| compound | case | method | remark | result |
|---|---|---|---|---|
| interstitial H in amorphous Ga-Zn oxide (Ga:Zn = 1:1) | 162-atom sample no. 2, Fermi level at the conduction band minimum, against ½H2 | DD-PBE0 | a learned potential made the glass; not checked against measurements; includes a lasting rearrangement of the glass | energy of formation at the most favourable site as a hydroxyl group with two neighbouring trapped electrons (charge -1) -0.80 eV |
| oxygen vacancy in amorphous In–Ga–O (In:Ga = 3:1) | 180-atom sample no. 1, Fermi level at the conduction band minimum, against ½O2 | HSE06 (relaxed in HSE06) | a learned potential made the glass; not checked against measurements; corrected for the glass's own relaxation | min. E_f over sites (charge state 0) 2.27 eV |